Computed values

DFT-HSE06 gives Cl incorporated on the O sublattice (ClO) (site 1 of 6) in CdHg$_2$SeO$_6$ (P$\bar{1}$) (1-in-24 replacement) a lattice constant a of 6.941 Å, a lattice constant b of 7.165 Å, a lattice constant c of 7.743 Å, a mean distance from the doped site to its nearest neighbour of 2.538 Å and a change in volume per atom of 3.949 %.

DFT-r2SCAN predicts that Ni incorporated on the Pd sublattice (NiPd) (next to 6 Pd and 8 Sc) in Sc$_4$RhPd$_3$ (P4/mmm) (1-in-12 replacement) has a lattice constant a of 3.234 Å, a lattice constant c of 13.31 Å, a mean distance from the doped site to its 14 nearest neighbours of 2.998 Å and a change in volume per atom of -0.743 %.

DFT-r2SCAN predicts that Cl incorporated on the Se sublattice (ClSe) in YAgOSe (R$\bar{3}$m) (1-in-8 replacement) has a lattice constant a of 3.922 Å, a lattice constant c of 33.73 Å, a mean distance from the doped site to its 10 nearest neighbours of 2.991 Å and a change in volume per atom of 0.382 %.

DFT-HSE06 predicts that Fe incorporated on the Zn sublattice (FeZn) (4-fold site) in ordered inverse spinel Zn$_2$TiO$_4$ (1-in-8 replacement) has a lattice constant a of 6.023 Å, a lattice constant c of 8.384 Å, a mean distance from the doped site to its 4 nearest neighbours of 2.003 Å and a change in volume per atom of 0.417 %.